First-principles data

Crystal & System & Theory & Remark & Result \\
\hline
additional O atom in a-Ti$_{37}$Al$_{27}$C$_{36}$ & most favorable site in a single supercell, 1.75, 1.77 and 1.83 Å from nearby Al atoms, zero-point energy not included & RPBE on rescaled r2SCAN geometries & not checked against measurements; a learned potential made the glass & solution energy at the most stable site (per atom, from triplet O2 gas) -4.35 eV \\
additional F atom in a-Ti$_{37}$Al$_{27}$C$_{36}$ & most favorable site in a single supercell, 1.77, 1.81 and 2.56 Å from nearby Al atoms, zero-point energy not included & DFT-r2SCAN & not checked against measurements; a learned potential made the glass & solution energy at the most stable site (per atom, from F2 gas) -4.38 eV \\
additional H atom in a-MoN & in one cell, at the most stable site, with nearby atoms N 1.03, N 2.16, Mo 2.34 Å away, without zero-point energy & RPBE on rescaled r2SCAN geometries & not checked against measurements; a learned potential made the glass & solution energy at the most stable site (per atom, from H2 gas) -0.20 eV \\
additional O atom in a-WSi$_2$ & most favorable site in a single supercell, 1.70, 1.75 and 1.91 Å from nearby Si atoms, zero-point energy not included & PBEsol on rescaled r2SCAN geometries & not checked against measurements; a learned potential made the glass & solution energy at the most stable site (per atom, from triplet O2 gas) -2.83 eV \\